Calculated properties

| Crystal | Symmetry | Method | Formation energy per atom [eV atom⁻¹] |
|---|---|---|---|
| scandium aluminate | No. 11 | LDA | -3.62 |
| In4AsN2P | Cm | HSE06 | 0.07 |
| Mg3STe2 | No. 164 | r2SCAN | -1.15 |
| Nb4B2SnSe | P-6m2 | HSE06 | -0.72 |